Computed values

Q: What does HSE06 give for CaPbWO$_6$ (P312, trigonal)?
A: The calculated smallest direct gap is 3.060 eV.

Q: What does rMGGAC give for BeCdHgS3 (P3m1)?
A: The calculated smallest direct gap is 1.893 eV.

Q: What does TASK give for Y$_2$ScInN$_4$ (P4mm, tetragonal)?
A: The calculated smallest direct gap is 1.381 eV.

Q: What does PBEsol give for Li$_2$YO$_6$I (R-3, rhombohedral) (under 16 GPa)?
A: The calculated smallest direct gap is 3.655 eV.